Simulation summary

Task: estimate the transition-state theory on r2SCAN+rVV10 result for the reaction [C6H6N]* + ZrCl4 → Cl* + [C6H6N]ZrCl3 at a full inhibitor layer of aniline (bound by aniline + OH* → C6H6N* + H2O; 4.2 per nm²), less one molecule per cell, on OH-terminated amorphous HfO$_{2}$ (6.7 OH nm⁻²) (1.19 nm² surface unit cell, gas-phase pressure of 10 Pa) (remark: not checked against measurements; from a constrained structure, not a true saddle; one patch of a glass that a learned potential made; the constraint may raise the top; the products lie above the transition state; with estimated vibrations).
Answer: log10(A / s⁻¹) for the reaction from the adsorbed state at 250 °C 13.1 and log10 of the surface reaction rate constant relative to the adsorbed state, k in s⁻¹, T = 250 °C -0.6